1. neptunium diantimonide in Cmce, (110) surface plane, slab thickness = 8.6 Å: SOGGA work function 3.7 eV